Computed values

A neutral Cu self-interstitial in Cu2As (P4/nmm) (24-site supercell) was studied in DFT (PBEsol), where its electronic density of states near the Fermi level (within about 0.4 eV) equals 0.305 states/eV per atom.
Within rVV10, a neutral S antisite on the W site in NbW2MoS8 (P-6m2) (36-site supercell) is found to have an electronic density of states near the Fermi level (within about 0.4 eV) of 0.298 states/eV per atom.
A neutral Ti antisite on the Nb site in Ti5Nb (P6/mmm) (36-site supercell) was studied in r2SCAN meta-GGA, where its electronic density of states near the Fermi level (within about 0.4 eV) equals 1.144 states/eV per atom.
Within DFT (PBEsol), a neutral C vacancy defect in Ta3CN2 (R32) (24-site supercell) is found to have an electronic density of states near the Fermi level (within about 0.4 eV) of 0.343 states/eV per atom.